Calculated properties

We ran LAK on HfPd2Zn (space group P63/mmc) and found that its N(E) within ~0.2 eV of EF is 0.505 states/eV per atom.
When Al8C2S7O (space group Cm) is calculated with DFT-HSE06, the volume per atom is 18.6 Å³/atom.
We ran DFT-PBEsol on LaNiGe (space group I4_1md) and found that its ab-plane ρ × λ is 18.98 10⁻¹⁶ Ω m², its ρλ along the c-axis is 37.61 10⁻¹⁶ Ω m², its Poisson's ratio from the Hill-averaged bulk and shear moduli is 0.351, its longitudinal acoustic velocity (polycrystalline average) is 4.386 km s⁻¹, its transverse elastic wave velocity in the polycrystal is 2.103 km s⁻¹ and its Debye temperature (elastic) is 257.6 K.
We ran DFT-HSE06 on Ru3ZnGe2 (space group P4/mmm) and found that its N(E) within ~0.4 eV of EF is 0.386 states/eV per atom and its highest zone-center phonon frequency of the computed cell is 270.9 cm^-1.